First-principles data

| Compound | System | Functional | Remark | log10 of the probability of reaction per impinging gas molecule at 300 °C, provided the layer does not block it |
|---|---|---|---|---|
| H loss from adsorbed CH3OH to give CH3O* and H* on Ru(10-15) after preadsorption of 1.8 C5H5 per nm² | supercell area of 1.69 nm² | harmonic transition-state theory on optB88-vdW//rev-vdW-DF2 | the same calculation in rev-vdW-DF2 missed its lab check on clean surfaces' barriers; any barrier to entering the layer is left out | -0.2 |